We ran r²SCAN on an O atom (bonded to 2 In and 1 Ga; 3.90 Å from the defect) at interstitial H (charge +1; as a hydroxyl; nearest metals Ga at 2.4 Å, In at 2.7 Å, Ga at 3.3 Å, Zn at 3.5 Å and Ga at 3.7 Å) in underdense amorphous InGaZnO4 of density 4.75 g/cm³ (remark: such values missed their lab check; a learned potential made the glass) and found that its NQCC C_Q for ¹⁷O is 5.74 MHz and its η (EFG) is 0.19.